First-principles data

Q: What does BEEF-vdW + harmonic transition-state theory on rescaled rev-vdW-DF2 geometries and vibrations give for outward diffusion of O at the Ru/Si-terminated CsCl-type RuSi(110) surface (1.4 O atoms/nm², from its most stable site up to 2.15 Å deep to that on the surface) (remark: not checked against measurements)?
A: The common logarithm of the first-order rate constant (s⁻¹) at 200 °C is 11.9, the common logarithm of the first-order rate constant (s⁻¹) at 300 °C is 12.1 and the common logarithm of the first-order rate constant (s⁻¹) at 400 °C is 12.2.

Task: estimate the transition-state theory on r²SCAN+rVV10 result for the reaction Si-O + HF → Si-F + H-O of one molecule with one Si-O bond in a-Al2SiO5 (site selected as typical, Si–O distance 1.63 Å, first shell of 4 O for the attacked Si and 2 Si for the leaving O, Si–O–Si = 170°) (remark: not checked against measurements; a learned potential made the glass; other bonds change too; may be several orders of magnitude too high; the search is unsure in glasses with a metal; the highest of 2 saddles; includes the molecule's move from another atom, where it may react more easily; rough, as the saddle's unstable mode wasn't resolved; no tunnelling or back reaction).
Answer: log₁₀ of the elementary-step rate constant in s⁻¹ once the molecule has reached the bond, at 25 °C -10.3

Task: estimate the transition-state theory on r²SCAN-D4//PBE0-D3(BJ) with Lindemann falloff result for the gas-phase reaction Al(CH3O)I2 → AlHI2 + HCHO (remark: the same calculation in ωB97M-V missed its lab check on main-group rates; the saddle lies below the separated products).
Answer: log10 k (s⁻¹) at 300 °C in 100 Pa N2 -3.7

Q: What does transition-state theory on CCSD(T)//PBE0-D3(BJ) with Lindemann falloff give for the gas-phase reaction Al(N(CH3)2)2(CH3O) → AlH(N(CH3)2)(CH3O) + CH3NCH2 (remark: the same calculation in ωB97M-V missed its lab check on main-group rates)?
A: The log10 k (s⁻¹) at 300 °C in 100 Pa N2 is -3.6.

Task: estimate the transition-state theory on r²SCAN+rVV10 result for the reaction Si-H + H2S → Si-SH + H2 of one molecule with one Si-H bond in a-SiN:H with 20 at.% H (Si44N62H26 model) (one site selected as typical, initial bond length 1.47 Å, attacked Si linked to 1 H and 3 N, leaving-group H to 1 Si) (remark: not checked against measurements; the glass is a bond-switching model; other bonds change too; may be several orders of magnitude too high; leaves out any barrier to the bond's final parting; no tunnelling or back reaction).
Answer: log₁₀ of the elementary-step rate constant in s⁻¹ once the molecule has reached the bond, at 25 °C -13.6 and base-10 logarithm of the per-bond reaction rate in s⁻¹ under equilibrium with the gas phase (p = 1 bar, T = 25 °C) -29.4

Q: What does rev-vdW-DF2 + harmonic transition-state theory give for N penetration into Ru(0001) (θ_N = 10.5 nm⁻² (6 atoms/cell), least-bound atom, IS: lowest subsurface minimum at depth ≤ 2.15 Å, FS: lowest minimum at depth 2.15–4.3 Å, rest of the adlayer still adsorbed) (remark: not checked against measurements)?
A: The common logarithm of the first-order rate constant (s⁻¹) at 200 °C is -4.4, the common logarithm of the first-order rate constant (s⁻¹) at 300 °C is -1.3 and the common logarithm of the first-order rate constant (s⁻¹) at 400 °C is 0.8.

Q: What does rev-vdW-DF2 + harmonic transition-state theory give for outward migration of hydrogen at Rh(100) (from the most stable absorbed state of H at depth 2.15–4.3 Å to that at depth ≤ 2.15 Å, at 1.7 atoms/nm², tunneling ignored)?
A: The common logarithm of the first-order rate constant (s⁻¹) at 200 °C is 7.0, the common logarithm of the first-order rate constant (s⁻¹) at 300 °C is 8.0 and the common logarithm of the first-order rate constant (s⁻¹) at 400 °C is 8.7.

Task: estimate the transition-state theory on ωB97M(2)//PBE0-D3(BJ) with Lindemann falloff result for the gas-phase reaction AlH(CH3)F → AlF + CH4 (remark: the same calculation in ωB97M-V missed its lab check on main-group rates).
Answer: log10 k (s⁻¹) at 300 °C in 100 Pa N2 -19.4

Q: What does rev-vdW-DF2 + harmonic transition-state theory give for N penetration into Mo(110) (1.8 N/nm², most stable site at depth ≤ 2.15 Å → most stable site at 2.15–4.3 Å depth)?
A: The common logarithm of the first-order rate constant (s⁻¹) at 200 °C is -3.6, the common logarithm of the first-order rate constant (s⁻¹) at 300 °C is -0.7 and the common logarithm of the first-order rate constant (s⁻¹) at 400 °C is 1.3.

Task: estimate the r²SCAN+rVV10 + harmonic transition-state theory on rescaled rev-vdW-DF2 geometries and vibrations result for inward hopping of O atoms at the Al-terminated (001) facet of θ-CuAl2 (weakest-bound atom of a 5.5 atoms/nm² O adlayer (4 per supercell), from its preferred adsorption site to its preferred subsurface site in the top 2.15 Å, others still adsorbed) (remark: not checked against measurements).
Answer: common logarithm of the first-order rate constant (s⁻¹) at 200 °C -8.8, common logarithm of the first-order rate constant (s⁻¹) at 300 °C -5.0 and common logarithm of the first-order rate constant (s⁻¹) at 400 °C -2.3

Task: estimate the BEEF-vdW + harmonic transition-state theory on rescaled rev-vdW-DF2 geometries and vibrations result for inward hopping of B atoms at the NiAl(110) surface with Al/Ni termination (B at 1.4 at./nm², from its strongest binding site on the surface to its strongest within 2.15 Å below it) (remark: not checked against measurements).
Answer: common logarithm of the first-order rate constant (s⁻¹) at 200 °C 4.4, common logarithm of the first-order rate constant (s⁻¹) at 300 °C 5.9 and common logarithm of the first-order rate constant (s⁻¹) at 400 °C 6.9

Q: What does transition-state theory on PBE0-D3(BJ) with Lindemann falloff give for the gas-phase reaction BH2I → BI + H2 (remark: the same calculation in ωB97M-V missed its lab check on main-group rates)?
A: The log10 k (s⁻¹) at 300 °C in 100 Pa N2 is -20.9.